[hybrid DFT (HSE06)] alpha-Al2O3 in #167, Ca–H defect pair (Ca_Al–H_i), charge +1, spin 1/2, about C1 symmetry, nucleus: H with 1 O at 0.99 Å and 1 Ca at 2.15 Å, part of the defect, 6.02 Å from the atom with the most spin: isotropic ¹H hyperfine coupling a = 0.07 MHz, axial ¹H hyperfine coupling b (A∥ = a + 2b) = 0.71 MHz, net spin on the atom (in its Voronoi cell) = 0.000 electrons
[DD-PBE0 on HSE06 geometries] zinc-blende GaAs in F-43m, Sn on Ga's site next to interstitial H, charge +1, spin 1/2, about C3v symmetry, nucleus: H with 1 As at 1.56 Å, part of the defect, 4.51 Å from the atom with the most spin (remark: this charge is never the stable one): isotropic ¹H hyperfine coupling a = 252 MHz, axial ¹H hyperfine coupling b (A∥ = a + 2b) = -0.29 MHz, net spin on the atom (in its Voronoi cell) = 0.122 electrons